First-principles data

Calculations on a pair made of a N atom occupying an O lattice site and a Si atom occupying a Zr lattice site in monoclinic ZrO2 (charge +2, spin 1/2, on the O site with 3 Zr at a mean 2.09 Å, about C1 symmetry, nucleus: O with 3 Zr at 2.05 to 2.13 Å, 2.66 Å from the atom with the most spin) with r2SCAN on HSE06 geometries yield a quadrupole coupling eQVzz/h of ¹⁷O of -0.93 MHz and a net spin on the atom (in its Voronoi cell) of 0.021 electrons.
Calculations on Y on Al's site next to Y on Al's site in α-Al2O3 (space group R-3c) (charge +2, spin 1, about C1 symmetry, nucleus: O with 3 Al at 1.85 to 1.90 Å and 1 Y at 2.15 Å, 2.28 Å from the atom with the most spin) with r2SCAN on HSE06 geometries yield a quadrupole coupling eQVzz/h of ¹⁷O of -1.97 MHz and a net spin on the atom (in its Voronoi cell) of 0.162 electrons.
With r2SCAN on HSE06 geometries, we obtain for a pair made of a Mg atom occupying a Si lattice site and a Sn atom occupying a Si lattice site in quartz (SiO2) (space group P3221, no. 154) (charge -1, spin 1/2, about C1 symmetry, nucleus: O with 1 Sn at 1.93 Å and 1 Mg at 2.01 Å, with the most spin) (remark: HSE06, which gave the structure, may spread the hole too far) a quadrupole coupling eQVzz/h of ¹⁷O of 9.46 MHz and a net spin on the atom (in its Voronoi cell) of 0.597 electrons.
Calculations on a Pt atom occupying a Ge lattice site in rutile GeO2 (space group P42/mnm, no. 136) (charge +1, spin 1/2, about D2h symmetry, nucleus: O with 1 Pt at 1.91 Å and 2 Ge at 1.92 Å, 1.91 Å from the atom with the most spin, mean of 2 alike) with r2SCAN on HSE06 geometries (remark: the sign means little, as η is near 1) yield a quadrupole coupling eQVzz/h of ¹⁷O of 6.38 MHz.
Calculations on a pair made of a F atom occupying an O lattice site and a N atom occupying an O lattice site in hexagonal La2O3 (space group P-3m1, no. 164) (charge -1, spin 1/2, on the O site with 6 La at a mean 2.73 Å and the O site with 4 La at a mean 2.39 Å, about Cs symmetry, nucleus: O with 4 La at 2.32 to 2.46 Å, 2.46 Å from the atom with the most spin, mean of 2 alike) with DD-PBE0 on HSE06 geometries (remark: this charge is never the stable one; the defect's images may have set the spin's place; the sign means little, as η is near 1) yield a quadrupole coupling eQVzz/h of ¹⁷O of 1.04 MHz.
With r2SCAN on HSE06 geometries, we obtain for Ba on Hf's site next to interstitial H in monoclinic HfO2 (space group P21/c) (charge 0, spin 1/2, about C1 symmetry, nucleus: O with 3 Hf at 2.00 to 2.88 Å, 1 O at 2.04 Å and 1 Ba at 2.44 Å, 2.04 Å from the atom with the most spin) (remark: this charge is never the stable one) a quadrupole coupling eQVzz/h of ¹⁷O of -5.91 MHz and a net spin on the atom (in its Voronoi cell) of 0.415 electrons.
With r2SCAN on HSE06 geometries, we obtain for a Pb atom occupying a Ga lattice site in monoclinic Ga2O3 (charge 0, spin 1/2, on the Ga site with 6 O at a mean 2.00 Å, about Cs symmetry, nucleus: O with 3 Ga at 1.87 to 2.07 Å and 1 Pb at 2.28 Å, 2.28 Å from the atom with the most spin) (remark: this charge is never the stable one) a quadrupole coupling eQVzz/h of ¹⁷O of -2.53 MHz and a net spin on the atom (in its Voronoi cell) of 0.085 electrons.
With r2SCAN on HSE06 geometries, we obtain for Cu on Y's site in cubic Y2O3 (space group Ia-3) (charge +1, spin 1/2, on the Y site with 6 O at a mean 2.28 Å, about C1 symmetry, nucleus: O with 1 Cu at 1.90 Å and 3 Y at 2.29 to 2.41 Å, 3.09 Å from the atom with the most spin) a quadrupole coupling eQVzz/h of ¹⁷O of -6.99 MHz and a net spin on the atom (in its Voronoi cell) of 0.021 electrons.
With DD-PBE0 on HSE06 geometries, we obtain for a pair made of a Ga atom occupying a Hf lattice site and a W atom occupying a Hf lattice site in ordered Hf0.5Zr0.5O2 (space group Pc, no. 7) (polar orthorhombic phase, Hf and Zr in alternate (001) planes, charge -2, spin 3/2, about C1 symmetry, nucleus: O with 1 Zr at 2.11 Å, 1 Hf at 2.12 Å and 1 W at 2.12 Å, 2.12 Å from the atom with the most spin) (remark: the sign means little, as η is near 1) a quadrupole coupling eQVzz/h of ¹⁷O of 2.09 MHz.
With r2SCAN on HSE06 geometries, we obtain for Ge on Hf's site in HfSiO4 (space group I41/amd) (charge +1, spin 1/2, about C1 symmetry, nucleus: O with 1 Si at 1.68 Å, 1 Ge at 1.93 Å and 1 Hf at 2.37 Å, 2.62 Å from the atom with the most spin) (remark: the sign means little, as η is near 1) a quadrupole coupling eQVzz/h of ¹⁷O of -6.05 MHz.
With r2SCAN on HSE06 geometries, we obtain for a pair made of a Li atom occupying a Mg lattice site and a N atom occupying an O lattice site in periclase (MgO) (charge -1, spin 1/2, about C4v symmetry, nucleus: O with 5 Mg at 2.04 to 2.08 Å and 1 Li at 2.17 Å, 3.03 Å from the atom with the most spin, mean of 4 alike) a quadrupole coupling eQVzz/h of ¹⁷O of 0.44 MHz and a net spin on the atom (in its Voronoi cell) of 0.017 electrons.
Calculations on Tc on Zn's site in wurtzite ZnO (space group P63mc) (charge +1, spin 2, about Cs symmetry, nucleus: O with 3 Zn at 1.99 to 2.01 Å and 1 Tc at 2.10 Å, 2.1 Å from the atom with the most spin) with r2SCAN on HSE06 geometries yield a quadrupole coupling eQVzz/h of ¹⁷O of -0.53 MHz and a net spin on the atom (in its Voronoi cell) of 0.050 electrons.
With r2SCAN on HSE06 geometries, we obtain for a pair made of an O atom occupying a N lattice site and a B vacancy in cubic BN (charge -1, spin 1/2, about Cs symmetry, nucleus: O with 3 B at 1.52 Å, part of the defect, 2.82 Å from the atom with the most spin) a quadrupole coupling eQVzz/h of ¹⁷O of 8.36 MHz and a net spin on the atom (in its Voronoi cell) of 0.002 electrons.
Calculations on a pair made of an Al atom occupying a Ti lattice site and a F atom occupying an O lattice site in rutile TiO2 (space group P42/mnm, no. 136) (charge -1, spin 1/2, about C1 symmetry, nucleus: O with 1 Al at 1.88 Å and 2 Ti at 1.89 to 1.98 Å, 1.98 Å from the atom with the most spin) with r2SCAN on HSE06 geometries yield a quadrupole coupling eQVzz/h of ¹⁷O of 1.82 MHz and a net spin on the atom (in its Voronoi cell) of -0.006 electrons.